indium(0001) surface [P63/mmc, no. 194], 19.0 Å film by PBEsol+SOC -> near-Fermi-level density of states (DOS, window half-width ≈ 0.2 eV) 0.491 states/eV per atom
WTaS2Se2 [Cm, no. 8], isolated sheet, 1 layer by PBE+D3(BJ) -> E_f -0.74 eV atom⁻¹
ordered Mg0.6Zn0.4O [C2/m, no. 12] by GGA-PBEsol -> bulk modulus B 170 GPa
wurtzite InSb [P63mc], (10-10) surface, 11.9 Å film by LDA -> IP 4.71 eV [experiment: InSb (F-43m): ionisation energy 4.9 eV]